r²SCAN gives a Zn atom (bonded to 4 O; 2.79 Å from the defect) at an O vacancy (charge +2; the missing O was bonded to 4 Zn; nearest metals Zn at 2.0 Å, Zn at 2.1 Å, Zn at 2.2 Å, Zn at 2.8 Å and Zn at 3.3 Å) in amorphous In-Ga-Zn oxide (In:Ga:Zn = 1:1:4) (remark: not checked against measurements; a learned potential made the glass; without the cell's charged background, about 0.2 eV higher per unit of positive charge; with the core hole its sign may differ) a ΔE$_B$(Zn 1s, initial state) with respect to the pristine-film Zn average of 0.52 eV and an initial-state zinc 1s core-electron binding energy minus that of the same atom without the defect of 0.42 eV.
r2SCAN ΔSCF on r2SCAN+rVV10 geometries gives a C atom (bonded to 3 H and N; one of 4 alike) of intact adsorbed SiMe2(NMe2)2 on bare (110) face of RuAl (adsorbed at a surface density of 1.00 × 10¹⁴ per cm²) (remark: not checked against measurements; the hole is probably overscreened in this small cell) a C 1s core-level shift relative to C bonded to 3 H and N in gas-phase SiMe2(NMe2)2 after adding the work function of the adsorbate-free surface of -0.42 eV and a final-state (screening) part of the C 1s shift (relative to C bonded to 3 H and N in gaseous SiMe2(NMe2)2, after adding the adsorbate-free surface's work function) of -2.15 eV.
r2SCAN on HSE06 geometries gives the complex formed by antisite Zn on the Ga sublattice and substitutional Si on the Ga site in ZnGaInO$_4$ (P2/m) (Ga and Zn ordered in rows, charge +1, spin 1/2, about C1 symmetry, nucleus: Zn with 5 O at 1.95 to 2.17 Å, part of the defect, 2.15 Å from the atom with the most spin) (remark: the isotropic part lacks core polarization) an isotropic part of the zinc-67 hyperfine coupling of -11.0 MHz and a ⁶⁷Zn anisotropic hyperfine constant b (A∥ = a + 2b) of 0.96 MHz.
HSE gives antisite N on the Ga sublattice in wurtzite GaN (P6$_3$mc) (lowest-energy configuration for each charge state) (remark: not checked against measurements) a change in defect formation energy at -1.5% volumetric strain under hydrostatic deformation, charge state +2, Fermi level at the VBM of -4 meV, a change in defect formation energy at +1.5% volumetric strain under hydrostatic deformation, charge state +2, Fermi level at the VBM of -16 meV, a strain-induced shift in formation energy under -2% in-plane biaxial strain on (001), q = +2, E$_F$ = E$_{VBM}$ of 199 meV, a strain-induced shift in formation energy under +2% in-plane biaxial strain on (001), q = +2, E$_F$ = E$_{VBM}$ of -131 meV, a change in defect formation energy at -1% strain under uniaxial stress along [100] for charge state +2, most favorable orientation, Fermi level at the VBM of 10 meV and a change in defect formation energy at +1% strain under uniaxial stress along [100] for charge state +2, most favorable orientation, Fermi level at the VBM of -43 meV.
transition-state theory on r2SCAN+rVV10 predicts that the reaction SiMe2(tBu)(NMe2) → SiMe2(tBu)* + NMe2* (SiMe2(tBu)(NMe2) = (tert-butyl)(dimethylamino)dimethylsilane) on bare Cu(111) slab (surface cell area 0.88 nm², p = 10 Pa) (remark: this method missed its lab check on sticking probabilities; the product can fall back, so it assumes a further step that takes 1 s; with estimated vibrations) has a log10(r$_{net}$ / s⁻¹) per site at 150 °C, competing reactions neglected of -15.2, a log10(r$_{net}$ / s⁻¹) per site at 250 °C, competing reactions neglected of -12.6, a log10(r$_{net}$ / s⁻¹) per site at 350 °C, competing reactions neglected of -10.9 and a log10(r$_{net}$ / s⁻¹) per site at 450 °C, competing reactions neglected of -10.9.
DD-r2SCAN gives substitutional As on the O site in monoclinic HfO$_2$ (O site in a shell of 4 Hf, mean radius 2.20 Å, charge states +3 and +2 with net moments of 0 μB and 1 μB respectively, the +2 state being metastable) (remark: it has rearranged away from the named sites; one charge is never the lowest (negative U)) a transition level ε(3+/2+) measured from the VBM of 4.21 eV and a transition level ε(3+/2+) measured down from the CBM of 2.37 eV.
HSE06 on r2SCAN geometries gives the 24 Zn atoms in amorphous In-Ga-Zn oxide (In:Ga:Zn = 3:1:2) (defect-free, quenched sample 2) (remark: such values missed their lab check; a learned potential made the glass) an average magnitude of the ⁶⁷Zn quadrupole coupling constant C_Q over all Zn atoms of 20.2 MHz, a mean absolute value of C_Q (e²qQ/h) for ⁶⁷Zn in the 20 ZnO4 polyhedra of 20.1 MHz and a mean absolute value of C_Q (e²qQ/h) for ⁶⁷Zn in the 4 ZnO5 polyhedra of 21.0 MHz.
RPBE//rev-vdW-DF2 predicts that the elementary step H$_2$* → 2H* on Ir(111) in the presence of 7.8 CH* per nm² (surface cell area 1.03 nm²) (remark: a stray imaginary mode, so a lower structure may lie near; the saddle is mainly another motion than the bond's breaking; the clean surface's value is doubtful) has a TS energy shift, covered minus clean surface, gas-referenced of 0.26 eV.